compound & space group & system & method & result \\
\hline
cubic ScIr$_{2}$Ga & Fm$\bar{3}$m & - & LDA & D(E) averaged from about 0.2 eV below to about 0.2 eV above E$_{F}$ 0.098 states/eV per atom \\
cubic IrCoZnGa & F$\bar{4}$3m & - & r²SCAN & D(E) averaged from about 0.2 eV below to about 0.2 eV above E$_{F}$ 0.325 states/eV per atom; average electron speed at the Fermi level 6.792 10⁵ m/s \\
cubic Ti$_{6}$ZnSn & Pm$\bar{3}$ & - & rVV10 & D(E) averaged from about 0.2 eV below to about 0.2 eV above E$_{F}$ 1.274 states/eV per atom \\
tetragonal SrRh$_{2}$As$_{2}$ & I4/mmm & - & MS2 & D(E) averaged from about 0.2 eV below to about 0.2 eV above E$_{F}$ 0.441 states/eV per atom \\
tetragonal LaY$_{4}$Cu & P4/mmm & on the lattice of LaY4Ag & LDA & D(E) averaged from about 0.2 eV below to about 0.2 eV above E$_{F}$ 1.553 states/eV per atom \\
SrAlSi & Cmcm & - & GGA-PBEsol & D(E) averaged from about 0.2 eV below to about 0.2 eV above E$_{F}$ 0.509 states/eV per atom; intraband plasma frequency ω$_{p}$ (isotropic average) 4.314 eV; mean ρ$_{0}$ × λ over crystal directions 16.09 10⁻¹⁶ Ω m² \\
tetragonal LaIr$_{2}$Zn$_{2}$B & P4/mmm & - & WC & D(E) averaged from about 0.2 eV below to about 0.2 eV above E$_{F}$ 0.238 states/eV per atom \\
Be2Zn & Fd-3m & - & HSE06 & D(E) averaged from about 0.2 eV below to about 0.2 eV above E$_{F}$ 0.101 states/eV per atom; Hill-averaged shear modulus G$_{H}$ 93.09 GPa; E$_{VRH}$ 218.9 GPa; elastic stiffness coefficient c$_{11}$ 227.1 GPa; elastic stiffness coefficient c$_{12}$ 55.19 GPa; elastic stiffness coefficient c$_{44}$ 98.19 GPa \\